{"formula": "Nb3Pt/Si(110) interface", "xc": "r²SCAN", "γ_int [J/m2]": 0.32}
{"formula": "In_Ge substitutional impurity at the NiGe(101)∥Ge(111) interface", "case": "1.79×10¹⁴ per cm²", "xc": "r²SCAN", "remark": "the Fermi level reaches a band edge; an idealized interface; this method failed its lab check", "electron barrier change due to interface doping, ΦBn(doped) − ΦBn(clean) [eV]": 0.08}